DFT results

A Ta atom (in Br5Ta; bonded to 5 Br, and to O of the surface) of reacted TaBr5 (turned into Br5HOTa (with OH from the slab, with no bond to the surface)) on hydroxylated α-Al2O3(0001), with 15.3 bridging OH per nm² (coverage 0.73 per nm²) was studied in r2SCAN ΔSCF on r2SCAN+rVV10 geometries (remark: not checked against measurements; other products may be lower; less sure for a transition metal in a compound), where its initial-state part of the Ta 4f7/2 shift (relative to Ta bonded to 5 Br in gaseous TaBr5) equals -1.66 eV.